Calculated properties

compound; space group; theory; remark; formation enthalpy [eV/atom]
KInMo2O8; P-3m1; r²SCAN-L; doubtful: it includes the strain energy of another functional's geometry; -2.10